First-principles data

Compound; Space group; Functional; Formation energy per atom [eV per atom]; experiment
K1 P3 Si2; C2/c; PBE; -0.37; -
B4 O7 Pb1; Pmn21; r²SCAN+D4; -2.46; formation enthalpy = -2858 kJ/mol (298 K)
As1 Na1 S2; P21/c; rev-vdW-DF2; -0.65; -
δ-Er2S3; -; revPBE; -2.01; -